Simulation summary

tetragonal AlIr5Ti2B2 [P4/mbm, no. 127] / DFT (r2SCAN) / B 2p PDOS per atom integrated over occupied states 2.6 / normalized first moment of the occupied B 2p projected density of states about EF -6.12 eV
monoclinic Zn2Ca2Ge [C2/m, no. 12] / DFT (r2SCAN) / Zn 3d PDOS per atom integrated over occupied states 10 / normalized first moment of the occupied Zn 3d projected density of states about EF -7.31 eV / Ge 4s PDOS per atom integrated over occupied states 1.7 / normalized first moment of the occupied Ge 4s projected density of states about EF -8.26 eV / Ge 4p PDOS per atom integrated over occupied states 4.3 / normalized first moment of the occupied Ge 4p projected density of states about EF -2.04 eV
orthorhombic In4Au4Ba3 [Immm, no. 71] / DFT (r2SCAN) / Ba 5p PDOS per atom integrated over occupied states 6.0 / normalized first moment of the occupied Ba 5p projected density of states about EF -13.85 eV / Au 5d PDOS per atom integrated over occupied states 9.7 / normalized first moment of the occupied Au 5d projected density of states about EF -4.59 eV / In 5s PDOS per atom integrated over occupied states 1.5 / normalized first moment of the occupied In 5s projected density of states about EF -5.32 eV
monoclinic Sc6Ge2BiSe3 [C2/m, no. 12] / DFT (r2SCAN) / Bi 6s PDOS per atom integrated over occupied states 1.6 / normalized first moment of the occupied Bi 6s projected density of states about EF -11.48 eV / Bi 6p PDOS per atom integrated over occupied states 3.9 / normalized first moment of the occupied Bi 6p projected density of states about EF -2.76 eV / Se 4p PDOS per atom integrated over occupied states 4.8 / normalized first moment of the occupied Se 4p projected density of states about EF -4.60 eV
rhombohedral Sn4BiLa3O14 [R-3m, no. 166] / DFT (r2SCAN) / La 5d PDOS per atom integrated over occupied states 1.1 / VBM-referenced center of mass of the occupied La 5d partial DOS -2.23 eV / La 4f PDOS per atom integrated over occupied states 0.2 / VBM-referenced center of mass of the occupied La 4f partial DOS -1.30 eV / Bi 6s PDOS per atom integrated over occupied states 1.9 / VBM-referenced center of mass of the occupied Bi 6s partial DOS -7.73 eV
C6H11N15O6 [P-1] / r2SCAN+rVV10 / C 2p PDOS per atom integrated over occupied states 2.0 / VBM-referenced center of mass of the occupied C 2p partial DOS -5.76 eV / H 1s PDOS per atom integrated over occupied states 0.5 / VBM-referenced center of mass of the occupied H 1s partial DOS -7.43 eV / O 2p PDOS per atom integrated over occupied states 4.4 / VBM-referenced center of mass of the occupied O 2p partial DOS -4.02 eV
monoclinic CrCu2Cs2Te4 [C2/m, no. 12] / r2SCAN+rVV10 / Te 5s PDOS per atom integrated over occupied states 1.8 / normalized first moment of the occupied Te 5s projected density of states about EF -11.03 eV / Te 5p PDOS per atom integrated over occupied states 4.8 / normalized first moment of the occupied Te 5p projected density of states about EF -2.47 eV
RhSi2O(PO4)3 [P321] / DFT (r2SCAN) / O 2p PDOS per atom integrated over occupied states 4.9 / VBM-referenced center of mass of the occupied O 2p partial DOS -4.86 eV